DFT results

Calculations on the Ti_Si defect in cubic CoSi (P2_13, #198) with RPBE (remark: not checked against measurements) yield a formation energy above that of the most favorable Ti site, at the Co-rich extreme where the formation energy of a native defect falls to zero of 0.00 eV, a formation energy above that of the most favorable Ti site, at the Si-rich extreme where the formation energy of a native defect falls to zero of 0.27 eV and a relative formation energy of Ti (most stable site = 0) at chemical potentials midway between the two limits of 0.00 eV. With r2SCAN+rVV10, we obtain for the reaction Mo(cht)(CO)3 → Mo(cht)(CO)2* + CO* (Mo(cht)(CO)3 = tricarbonyl(cycloheptatriene)molybdenum) on Mo (110), bare (1.12 nm² cell) (remark: this method missed its lab check on barriers; a higher saddle may lie on the way; the adsorbed molecule has a nearly broken bond) an activation barrier from the adsorbed state of 0.34 eV. With HSE06, we obtain for dangling bond on a silicon atom with two Si and one O nearest neighbors, in the vicinity of the HfO2/Si(001) interface (0.6 Å into the Si from interface 2, the lower (001) face of Si against HfO2, total charge 0, reaction: Si-H + H′2 → Si-H′ + HH′) (remark: one path at one site in one model; the products have a lower arrangement; this method missed its lab check) a backward barrier of 1.39 eV. With r2SCAN-D4/SMD//B3LYP-D4 with 12 explicit outer waters, we obtain for the formation of [Au(CH4N2S)2]⁺ from [Au(CH4N2S)(H2O)]⁺ and CH4N2S in aqueous solution with release of H2O (ligand, in any protonation state: thiourea) (remark: the same calculation in ωB97M-V/SMD missed its lab check; the method's mean absolute error on like measurements is 1.9 log units; a structure keeps a stray imaginary mode) a log₁₀ K_bind (25 °C) of 10.8. Calculations on the Fe_i defect in wurtzite AlN (P6_3mc, #186) (charge +2, no free-carrier scattering, 1e20 defects/cm³, averaged over directions) with r2SCAN + T-matrix and Boltzmann transport (remark: this method missed its lab check on dopants that give free carriers; the defect's scattering is probably a little low) yield a phonon heat conductivity at a temperature of 200 K of 257 W m-1 K-1, a phonon heat conductivity at a temperature of 400 K of 131 W m-1 K-1 and a phonon heat conductivity at a temperature of 600 K of 91.3 W m-1 K-1. With optB88-vdW//r2SCAN+rVV10, we obtain for the reaction Si-H* + MoCp2H2 → Si-MoH(C5H5)2* + H2 (MoCp2H2 = bis(cyclopentadienyl)dihydridomolybdenum) on H-capped silicon (100)-(2×1) surface, one H on each atom of the dimers (1.18 nm² cell) (remark: not checked against measurements) a ΔEr for forming the adsorbed products from the non-interacting reactants of -0.95 eV, an overall reaction energy, separated reactants to separated products of -0.86 eV and a reaction energy for desorption of the gaseous product of 0.08 eV. With PBE0-D3(BJ) on r2SCAN+rVV10 geometries, we obtain for the reaction Si-C + H2O → Si-OH + H-C of one molecule with one Si-C bond in amorphous Si28B24N54C8H10 cell representing SiBCN with 8 at.% H (at one 1.81 Å bond picked as typical, with the attacked Si bonded to 2 N and 2 C, and the leaving C to 2 B and 2 Si at angles of 81°, 104° and 132° to the bond) (remark: barely checked against measurements; the glass is a bond-switching model; other bonds change too; this glass's gap and easiest reactions may be those of defects; probably about 0.2 eV too low, to judge by coupled cluster on molecules; the attacked bond doesn't fully break) an energy of the transition state with respect to the separated reactants (free molecule and glass) of 2.29 eV and a transition-state energy above the molecule's lowest state beside the bond of 2.99 eV. Calculations on interstitial Ni in 2H-MoS2 (P63/mmc) with HSE06 (remark: a lower state may be missing; less sure for a partly filled d or f shell; this method missed its lab check) yield an E(+/0) - E_VBM of 0.49 eV and an E_CBM - E(+/0) of 0.96 eV.